Simulation summary

Al5Ni (space group I4/mcm), Al-site Sn (SnAl) (10-fold site), site fraction 1/40
functional: GGA-PBEsol
substitution energy E_sub: 0.96 eV

M-type GdTaO4 (space group C2/c), S substituting for O (4-fold site), 1 in 16
functional: SevenNet-l3i5 (machine-learned potential)
substitution energy E_sub: 4.08 eV

Nb2VW (space group P4/mmm), vanadium-site Fe (Fe_V), site fraction 1/8
functional: MACE-MPA-0 (machine-learned potential)
remark: not the ground state
substitution energy E_sub: -0.14 eV

AlAu2Zr3 (space group Fd-3m), Au-site Cu (CuAu), site fraction 1/8
functional: vdW-DF2
remark: doubtful: it includes the strain energy of another functional's geometry
substitution energy E_sub: 0.39 eV